Simulation summary

crystal; space group; case; functional; remark; result
Cu8GaAl2; No. 2; -; PET-MAD-S 1.6 (machine-learned potential); -; formation energy -0.14 eV/atom
ScTe3; -; neutral Sc vacancy in a sheet, 32-atom cell, Sc-rich; DFT (PBEsol); -; E_form 4.28 eV
InAl4P3Sb2(11-20) surface; No. 160; 6.2 Å thick film; DFT (r2SCAN); -; ionization potential 5.36 eV
Ga4Al4N5As3; No. 8; neutral Ga vacancy (next to 2 N), 32-atom supercell, referenced to the pure elements; PET-OMAD-S (machine-learned potential); -; E_form 0.69 eV
CoNi2; No. 141; -; MEAM (force field); without LO-TO splitting; highest Γ-point phonon frequency 315 cm-1
Ca2AlGaO5; P1; -; MACE-MPA-0+D3(BJ) (machine-learned potential); -; compression modulus 141 GPa
HfCoSi; Pnma; neutral Co-on-Si antisite, 24-atom cell; DFT (r2SCAN); -; "mean outward NN displacement Δr around the defect -0.034 angstrom; maximum host-atom displacement 0.136 angstrom"
VMoPt4Si6; No. 6; -; DFT (r2SCAN); -; "lattice parameter a 5.466 angstrom; unit-cell parameter b 3.480 angstrom; cell parameter along the c axis 9.141 angstrom"